DFT results

| formula | space group | case | method | remark | result |
|---|---|---|---|---|---|
| the gas-phase reaction Hf(CH3)2Cp2 + HOSiH2OSiH2OH → Hf(OSiH2OSiH2OH)(CH3)Cp2 + CH4 | - | path: proton relay through the neighboring OH; second reactant: a molecular model of a pair of neighbouring silanols; surface modeled: silica | ωB97M-V//ωB97X-D3(BJ) | - | Eckart tunneling coefficient of the highest-lying transition state at 100 °C 1.2; Eckart tunneling coefficient of the highest-lying transition state at 200 °C 1.1; Eckart tunneling coefficient of the highest-lying transition state at 300 °C 1.1; Eckart tunneling coefficient of the highest-lying transition state at 400 °C 1 |
| yttrium-doped ZrO2, monoclinic P21/c polymorph, 12.5% cation-site substitution, 3.12% of O sites vacant as compensation | - | on a (111) polar-phase template at +2% epitaxial strain, in its own energetically favored orientation, one Zr28Y4O62 quasirandom configuration | DFT-LDA | not checked against measurements | smallest pseudocubic lattice constant 4.989 Å; intermediate-length cell edge in the pseudocubic setting 5.103 Å; largest of the three pseudocubic cell lengths 5.313 Å |
| the gas-phase dissociation NbOCl⁻ → NbO + Cl⁻ | - | - | ωB97M-V//ωB97X-D3(BJ) | not checked against measurements | energy of dissociation at 0 K 2.61 eV |
| Pca2₁ Hf0.5Zr0.5O2 with 6.25% Sn on the cation sites | - | (001) layer strained biaxially by 0%, random alloy modelled by a single Hf15Zr15Sn2O64 SQS, no domain walls, long axis as 1 and polarization direction as 3, fluorite taken as the nonpolar reference | r2SCAN+rVV10 | not checked against measurements | elastic constant C11 356 GPa; elastic constant C22 397 GPa; elastic constant C33 383 GPa; elastic constant C23 125 GPa; elastic constant C13 96 GPa; elastic constant C12 138 GPa |
| reaction of [Ru(C2H3N3)(H2O)5]³⁺ with C2H3N3 in water to yield [Ru(C2H3N3)2(H2O)4]³⁺ and H2O | - | ligand, in any protonation state: 1,2,4-triazole | r2SCAN-D4/SMD//B3LYP-D4 with no outer waters | the same calculation in ωB97M-V/SMD missed its lab check; the method's mean absolute error on like measurements is 8.8 log units | decadic logarithm of the complexation constant at 25 °C 8.8 |
| (-111)-oriented monoclinic HfO2 after surface hydroxylation (2.3 × 10¹⁴ terminal and 2.3 × 10¹⁴ bridging OH groups/cm²) | - | N atom (in C4H11HfN2; bonded to 2 C and Hf, and to Hf of the surface; N-C 1.46 to 1.48 Å, N-Hf 2.15 Å, N-surface Hf 2.27 Å) of the adsorbed product of the step O-Hf(NMe2)3* → O-Hf(NMe2)(NMeCH2)* + HNMe2 (earlier: Hf(NMe2)4 binds at O-H and loses NMe2 as HNMe2), surface concentration Γ = 0.76 nm⁻² | r2SCAN ΔSCF on r2SCAN+rVV10 geometries | not checked against measurements; the product may have lower forms | N 1s BE shift from N attached to 2 C and one Hf in TDMAHf vapor -0.13 eV; initial-state contribution to the N 1s core-level shift relative to N bonded to 2 C and Hf in gas-phase Hf(NMe2)4 1.05 eV; final-state relaxation part of the N 1s chemical shift relative to N bonded to 2 C and one Hf in an isolated Hf(NMe2)4 molecule -1.18 eV |
| borosilicate glass Si-O scission by HF2⁻ (aqueous, cluster model Si(OH)3-OB(OH)2) | - | microsolvated by 3 extra waters, 1 mol/L etchant, associative route | ωB97M-V/SMD//B3LYP-D4 | this method missed its lab check | effective activation Gibbs energy at 25 °C (maximum rise above the lowest preceding minimum, reactants included) 34.2 kJ mol⁻¹; base-10 logarithm of the per-bond Eyring rate in s⁻¹ at 25 °C and an etchant concentration of 1 mol L⁻¹ 6.8; log_10 of the per-bond second-order Eyring rate constant (M⁻¹ s⁻¹) at 25 °C in the dilute limit 6.8 |
| amorphous In-Ga-Zn oxide (In:Ga:Zn = 1:3:2) | - | Ga atom (bonded to 4 O at 1.83 to 1.87 Å), defect-free, quenched sample 3 | LAK on r2SCAN geometries | such values missed their lab check; a learned potential made the glass; the sign means little, as η is near 1 | ⁷¹Ga quadrupolar coupling constant C_Q -14.2 MHz |
| silicon (110) passivated with hydrogen except at the sites involved | - | reaction AsH2* + H* → AsH* + H2(g) (elimination from an adsorbed fragment; the group's H leaves with the other site's H) at two bonded surface atoms (Si-AsH2 and Si-H), slab area 1.25 nm² per cell | rev-vdW-DF2//r2SCAN+rVV10 | not checked against measurements; the path's product lies well above the lowest | reaction energy to the separated products 2.01 eV; reaction energy (to the adsorbed products, before desorption) 1.96 eV; desorption energy E_des of the gaseous product 0.05 eV |
| bare CoSi2(111), ending in a Si-Co-Si trilayer | - | Ti atom (bonded to 4 Cl, and to Co and 2 Si of the surface) of intact adsorbed TiCl4, coverage 0.91 per nm² | RPBE ΔSCF on r2SCAN+rVV10 geometries | not checked against measurements; at best metastable, as a reacted form is lower; less sure for a transition metal in a compound | Ti 2p3/2 chemical shift from titanium bonded to 4 Cl in the free TiCl4 molecule, vacuum-referenced by adding the adsorbate-free surface's work function -4.33 eV |
| c-indium(III) oxide | - | substitutional Ca impurity at the In site, C2 site of the In sublattice, net charge -1, 1x10^20 defects per cm^3, ignoring scattering by free electrons and holes | PBEsol (partly with r2SCAN force constants) + T-matrix and Boltzmann transport | the same calculation in r2SCAN missed its lab check on dopants that give free carriers; the defect's scattering is probably a little low | mean phonon-defect scattering rate at 0.5 THz (force-constant perturbation only) 0.0050 ns⁻¹; mean phonon-defect scattering rate at 1 THz (force-constant perturbation only) 0.084 ns⁻¹; mean phonon-defect scattering rate at 1.5 THz (force-constant perturbation only) 0.51 ns⁻¹; mean phonon-defect scattering rate at 2 THz (force-constant perturbation only) 2.3 ns⁻¹; mean phonon-defect scattering rate at 3 THz (force-constant perturbation only) 12 ns⁻¹; mean phonon-defect scattering rate at 4 THz (force-constant perturbation only) 16 ns⁻¹ |
| adsorbate-free Ru(0001) | - | surface Ru atom (bonded to H and 9 Ru; level with the adsorbate-free surface's top heavy atom; one of 2 alike) beside reacted SiH2(NHtBu)2 (split into C8H21N2Si (on Ru) and H (on Ru)), surface concentration Γ = 0.63 nm⁻² | r2SCAN ΔSCF on r2SCAN+rVV10 geometries | its lab check passed, but had no case like this; other products may be lower | Ru 3d5/2 BE (vs. EF, one-point calibration to experiment) 279.67 eV; Ru 3d5/2 BE shift from the substrate signal -0.33 eV; Ru 3d5/2 XPS shift due to initial-state effects, measured from the substrate's own peak -0.25 eV; final-state term of ΔEB(Ru 3d5/2) relative to the substrate peak -0.08 eV |
| reaction Si(SiH3)Cl(g) + e⁻ → SiCl(g) + SiH3⁻(g) | - | - | B2GP-PLYP-D3(BJ)//ωB97X-D3(BJ) | not checked against measurements | Eth (thermochemical, 0 K) 1.14 eV |
| orthorhombic CaAg intermetallic | Cmcm | - | r2SCAN+SOC | not checked against measurements | (ħω_p,a)² 19.3 eV²; (ħω_p,b)² 21.3 eV²; square of the intraband plasma energy along the c axis 35.5 eV² |
| surface V_Si on ZrSi(111) (CrB prototype, Si/Zr termination) | - | non-reconstructed surface, lowest-γ termination | GGA-PBEsol | the same calculation in r2SCAN missed its lab check on pure metals' adatoms | Em (∥ [1-10]) 3.15 eV; total activation energy of diffusion (E_form + E_mig) in the [1-10] direction, stoichiometric crystal at 300 °C 5.26 eV; Em⊥, migration barrier perpendicular to the [1-10] direction 3.33 eV; total activation energy of diffusion (E_form + E_mig), direction perpendicular to [1-10], stoichiometric crystal at 300 °C 5.44 eV |
| a shorted capacitor of polar (Pca21) Hf0.5Zr0.5O2 (001) between Pt(111) electrodes | - | 8 cation planes thick, ordered alloy, fcc Pt strained to fit the film, abrupt single-domain model, polarization counted from cubic fluorite | r2SCAN+rVV10 | not checked against measurements; the electrode is strained by up to 5.7%; an electrode reconstructed | mid-film out-of-plane polarization as a fraction of the bulk value 107 % |
| α-titanium | P63/mmc | diffusion of the Mg_Ti-V_Ti complex, path: the lowest for long-range travel within one plane | GGA-PBEsol | a rival form or path lies close; it may have changed its form; this method missed its lab check | diffusion barrier for the most favourable orientation under uniaxial [100] loading, strain +1% 0.549 eV |
| IrAl(110) slab, Al/Ir-terminated, with adsorbed atomic I | - | - | r2SCAN+rVV10//rev-vdW-DF2 | the same calculation in rev-vdW-DF2 missed its lab check on binding energies | harmonic Gibbs free energy of adsorption at 10 Pa and 200 °C -2.09 eV; harmonic Gibbs free energy of adsorption at 10 Pa and 300 °C -1.89 eV; harmonic Gibbs free energy of adsorption at 10 Pa and 400 °C -1.68 eV |
| m-ZrO2(-111) hydroxylated with 4.5 bridging OH nm⁻² | - | reaction C4H9S* + H2O → BuSH + OH* at a full inhibitor layer of butanethiol (bound by BuSH + OH* → C4H9S* + H2O; 3.0 per nm²), surface cell area 1.33 nm², p = 10 Pa | transition-state theory on r2SCAN+rVV10 | this method missed its lab check on layers' densities and losses | Arrhenius activation energy for reaction from the adsorbed state (250 °C) 0.46 eV; log10 of the pre-exponential factor for the reaction from the adsorbed state in s⁻¹ at 250 °C 12.3; log k (base 10, k in s⁻¹) for the surface reaction from the adsorbed state at 250 °C 7.9; log10 of the reverse rate constant in s⁻¹ at 250 °C 11.2; Arrhenius activation energy of the gaseous product's desorption step, 250 °C 0.92 eV; log10(A_des / s⁻¹) for the gaseous product at 250 °C 17.7 |
| the gas-phase oxidative addition Ru(tmm)(CO)2 + CH3OH → RuH(CH3O)(tmm)(CO)2 | - | tmm: trimethylenemethane | transition-state theory with Eckart tunneling on ωB97M-V//ωB97X-D3(BJ) | this method missed its lab check on rates; may be far slower at low pressure | decadic logarithm of the reaction rate constant in cm³ per molecule per second at 100 °C in the high-pressure limit -28.4; decadic logarithm of the reaction rate constant in cm³ per molecule per second at 200 °C in the high-pressure limit -25.5; decadic logarithm of the reaction rate constant in cm³ per molecule per second at 300 °C in the high-pressure limit -23.6; decadic logarithm of the reaction rate constant in cm³ per molecule per second at 400 °C in the high-pressure limit -22.2 |
| BiMe3 adsorbed on bare Cu(111) | - | adsorbed without dissociation, 1.14/nm² | r2SCAN+rVV10 | this method missed its lab check | E_slab+ads − E_slab − E_ads,free -1.18 eV |
| c-boron phosphide | - | substitutional Ru impurity at the B site, charge state +1, free-carrier scattering neglected, defect concentration 1 × 10²⁰ cm⁻³, T = 300 K, RTA | HSE06 (partly with r2SCAN force constants) + T-matrix and Boltzmann transport | the same calculation in r2SCAN missed its lab check on dopants that give free carriers; from a small supercell, whose images affect the defect strongly | frequency below which phonons carry 50% of the heat 5.9 THz; phonon MFP at 50% thermal conductivity accumulation 110 nm |
| O vacancy in the vicinity of the a-InGa3Zn2O8/a-HfO2 interface | - | 2.6 Å into the amorphous InGa3Zn2O8 from interface 2, total charge +1, reaction: H in the O vacancy → the vacancy + H on a nearby anion | r²SCAN | one path at one site in one model; the products have a lower arrangement; not checked against measurements | activation energy for the reverse reaction, Ea,r 0.34 eV; energy of the final state relative to the initial state 1.14 eV |
| an isolated pair of neutral Na and Sc atoms | - | lowest electronic state found, spin-unrestricted | scalar-relativistic r2SCAN | - | excess of α over β electrons at an interatomic distance of 0.125 Å 2; excess of α over β electrons at an interatomic distance of 0.15 Å 2; excess of α over β electrons at an interatomic distance of 0.25 Å 0.00; excess of α over β electrons at an interatomic distance of 0.3 Å 0.00; excess of α over β electrons at an interatomic distance of 0.35 Å 0.00; excess of α over β electrons at an interatomic distance of 0.4 Å 0.00 |
| vacant O site near the boundary between Al2O3 and GaN(0001) | - | 2.7 Å into the amorphous Al2O3 from interface 1, the Ga face, (0001), of GaN against Al2O3, total charge 0, reaction: the O vacancy + H2 → 2 H on its cations | HSE | one path at one site in one model; not checked against measurements | apparent reaction barrier measured from the isolated neutral site and gaseous H2 1.02 eV; energy of the final state with respect to the neutral site plus free H2 -0.66 eV |
| CO adsorbed on Al/Ni-terminated NiAl(110) | - | cell cross-section 0.94 nm^2 | r2SCAN+rVV10//rev-vdW-DF2 | not checked against measurements | mean adsorption energy (per adsorbate, negative for favorable adsorption) at a surface density of 12.8 nm⁻² -1.08 eV |
| LaPd2Sb2 | P4/nmm | r2SCAN structure | PBEsol + Boltzmann transport with a constant mean free path | the same calculation in r2SCAN missed its lab check | ordinary RH at 295 K (H ∥ a, low-field limit, negative if electron-like) 2.89 ×10⁻¹⁰ m³/C; ordinary part of the weak-field Hall coefficient at 295 K for H//c (RH < 0 if electron-like) -1.68 ×10⁻¹⁰ m³/C; directionally averaged low-field Hall coefficient R0 at T = 295 K 1.37 ×10⁻¹⁰ m³/C |
| gaseous MgS | - | name: magnesium monosulfide | binary-encounter-Bethe (BEB) theory on Hartree-Fock orbitals with an ωB97M-V threshold | not checked against measurements | σ_ion (total, electron impact, 8 eV) 0.231 Å²; σ_ion (total, electron impact, 10 eV) 1.98 Å²; σ_ion (total, electron impact, 12 eV) 3.81 Å²; σ_ion (total, electron impact, 15 eV) 5.90 Å²; σ_ion (total, electron impact, 20 eV) 8.02 Å²; σ_ion (total, electron impact, 30 eV) 9.86 Å² |
| bare Al(111) | - | Cl atom (bonded to Al, and to Al of the surface; one of 2 alike) of intact adsorbed AlCl3, coverage 0.91 per nm² | r2SCAN ΔSCF on r2SCAN+rVV10 geometries | not checked against measurements | Cl 2p3/2 core-level shift (CLS) from Cl bound to Al in gas-phase AlCl3 after conversion to the vacuum scale by adding the adsorbate-free surface's work function -3.14 eV; Cl 2p3/2 binding-energy shift excluding final-state relaxation, relative to Cl bound to Al in gaseous AlCl3 and aligned to the vacuum level by adding the adsorbate-free work function -0.34 eV; final-state component ΔE_final of the Cl 2p3/2 shift from Cl bonded to Al in AlCl3 gas, after addition of the work function of the surface without adsorbate -2.80 eV |
| β-silicon nitride | - | vacancy on the N sublattice neighboring a Si-on-N antisite defect, N sites: CN = 3 to Si, d_avg = 1.73 Å, and CN = 3 to Si, d_avg = 1.74 Å, M = 1 μB (q = +3), 0 μB (q = +2) | DD-r2SCAN | the pair isn't bound at some charges | ε(3+/2+) − Ev 0.65 eV; Ec − ε(3+/2+) 6.30 eV |
| gaseous InF2(OH) | - | - | PBE0-D3(BJ) | - | minimum In-F distance from the central atom to a ligand 1.923 Å; longest In–F distance from central atom to ligand 1.935 Å; In-L bond length (L bound through O) 1.956 Å; intrinsic atomic orbital charge on the central In 1.62 e; q_Bader(In), central atom 1.99 e |
| one Ga atom on free-standing single-layer h-BN with a tetravacancy (one N and its three neighbours) having 6 H-terminated rim atoms, one H each | - | - | HSE06+rVV10 on r2SCAN+rVV10 geometries | not checked against measurements | penetration barrier through the sheet from the landing site 1.09 eV |